Calculated properties

Calculations on a (010)-oriented slab of MoPt5 (about 12 Å thick, with Ir for the outermost Pt) with r²SCAN yield a density of states within about 0.2 eV of the Fermi level of 0.995 states/eV per atom.
Calculations on substitutional Fe on the Zn site (site 3 of 4) in MgZn2O3 [Amm2] (1 in 8) with r²SCAN+rVV10 yield a net spin moment of the cell of 4.062 μB and a largest spin moment on one atom of 3.432 μB.